Calculated properties

With LDA, we obtain for CuAu3Ag2In4Sn2 [Fmm2] an average DOS within approximately ±0.4 eV of the Fermi level of 0.341 states/eV per atom and a mixing energy relative to Au2AgIn2Sn and Cu2AgIn2Sn in the P-4m2 structure of -0.396 meV/atom.